DFT results

DFT (PBEsol) gives the indium gallium aluminum oxide In$_{2}$GaAlO$_{6}$ in Cm (-1% (001) biaxial strain) a hole mass (harmonic mean over directions) of 2.492 m_e, an energy relative to the unstrained cell of 1.851 meV/atom and a mean in-plane stress, positive in tension of -2.287 GPa.